Computed values

[r2SCAN+rVV10 on r2SCAN geometries] cubic CoSi2 (space group Fm-3m, no. 225), cleavage fracture on a (111) plane decorated with Sc_Co substitutional defects, fluorite (C1) structure, 2.05 Sc atoms/nm², i.e. 1 per 4 primitive cells of the cleavage plane, no net charge in the cell, fracture between atomic planes separated by 1.53 Å, both surfaces terminated by Si (remark: not checked against measurements): change in work of separation per Sc solute atom vs. the undoped crystal, without surface relaxation = -1.32 eV, rigid-block cohesive strength estimated at the separation of maximum traction in r2SCAN = 28.9 GPa, relative change in peak traction compared with the pure crystal, estimated at the r2SCAN peak opening = -9.2 %